Computed values

| formula | space group | system | method | computed minimum vertical band gap [eV] |
|---|---|---|---|---|
| (110) Ba2Ta2O7 surface | C2/m, #12 | slab thickness = 18.6 Å | hybrid DFT (HSE06) | 5.411 |
| BaPdS2 | Cmcm, #63 | - | AM05 | 0.274 |